With r²SCAN, we obtain for Y2NiSi [Amm2] a density of states at the Fermi level of 0.74 per eV per atom.
With r²SCAN, we obtain for Au2BiP2 [Cmcm] a density of states at the Fermi level of 0.36 per eV per atom.
With r²SCAN, we obtain for NPdTi₂ [Cmcm] a density of states at the Fermi level of 0.48 per eV per atom.
With r2SCAN+rVV10, we obtain for La₄Pd₃Sb₈ [P4̄m2] a density of states at the Fermi level of 0.63 per eV per atom.
With r²SCAN, we obtain for CaIr₅Zn₇ [Imm2] a density of states at the Fermi level of 0.56 per eV per atom.
With r²SCAN, we obtain for MgPdPtZn [F-43m] a density of states at the Fermi level of 0.34 per eV per atom.
Calculations on In₃IrZr₁₂ [P4/mmm] with r²SCAN yield a density of states at the Fermi level of 0.96 per eV per atom.
With r2SCAN+rVV10, we obtain for Ba₃Sb₄Tl₄ [Immm] a density of states at the Fermi level of 0.18 per eV per atom.
With r²SCAN, we obtain for ordered Ga₀.₅Al₀.₅ [P1̄] a density of states at the Fermi level of 0.37 per eV per atom.
Calculations on TiTe [Pnma] with r²SCAN yield a density of states at the Fermi level of 0.54 per eV per atom.
With r²SCAN, we obtain for Ag₃Ga₂Sc₄ [C2/m] a density of states at the Fermi level of 0.66 per eV per atom.
Calculations on Cu₃La₂Pd₂ [C2/m] with r²SCAN yield a density of states at the Fermi level of 0.44 per eV per atom.
Calculations on CPdTi₃ [Cmcm] with r²SCAN yield a density of states at the Fermi level of 0.58 per eV per atom.
With r²SCAN, we obtain for AuGa₂Zn₆ [Immm] a density of states at the Fermi level of 0.29 per eV per atom.
With r²SCAN, we obtain for Y2PSe [Pmmn] a density of states at the Fermi level of 0.27 per eV per atom.
With r²SCAN, we obtain for Ni₃Zn [Pmmn] a density of states at the Fermi level of 0.95 per eV per atom.
With r²SCAN, we obtain for Mg₂Pt₉Sb [P4/mmm] a density of states at the Fermi level of 0.64 per eV per atom.
Calculations on Al₄Mo₂Zr [I4/mmm] with r²SCAN yield a density of states at the Fermi level of 0.46 per eV per atom.
With r²SCAN, we obtain for Mg3Rh2PtZn3 [P-62m] a density of states at the Fermi level of 0.31 per eV per atom.
Calculations on Fe₂Ge₂NSr₂ [C2/m] with r²SCAN yield a density of states at the Fermi level of 0.26 per eV per atom.
Calculations on BaZn2 [Imma] with r²SCAN yield a density of states at the Fermi level of 0.54 per eV per atom.
Calculations on Ba₆NiPd [P3̄1c] with r²SCAN yield a density of states at the Fermi level of 0.63 per eV per atom.
With r²SCAN, we obtain for Au₁₀Mg₆Zn [P3̄1m] a density of states at the Fermi level of 0.33 per eV per atom.
Calculations on CoSiZn₂ [P6₃/mmc] with r²SCAN yield a density of states at the Fermi level of 0.23 per eV per atom.
Calculations on AlCo₃Si₅ [C2/c] with r²SCAN yield a density of states at the Fermi level of 0.43 per eV per atom.
With r²SCAN, we obtain for Ag₂CaSi₂ [P4/nmm] a density of states at the Fermi level of 0.36 per eV per atom.
Calculations on WCo3 [P-6m2] with r²SCAN yield a density of states at the Fermi level of 0.93 per eV per atom.
With r²SCAN, we obtain for La3Co7Pd2 [R-3m] a density of states at the Fermi level of 0.32 per eV per atom.
With r2SCAN+rVV10, we obtain for rock-salt EuS [Fm3̄m] a density of states at the Fermi level of 0.38 per eV per atom.
Calculations on Ti8C3Sb2N3 [P-3m1] with r²SCAN yield a density of states at the Fermi level of 0.52 per eV per atom.
Calculations on Ga₆In₈Mg [R3̄] with r²SCAN yield a density of states at the Fermi level of 0.41 per eV per atom.
With r²SCAN, we obtain for FeIr2 [Cm] a density of states at the Fermi level of 0.70 per eV per atom.